K2ZrF6 (potassium zirconium fluoride) in C2/c, (1 1 0) facet, thickness t = 11.3 Å
functional: GGA-PBEsol
ionization energy: 7.15 eV

double perovskite Ca2CoTeO6, (0 1 0) facet, thickness t = 8.4 Å
functional: r²SCAN
ionization energy: 5.46 eV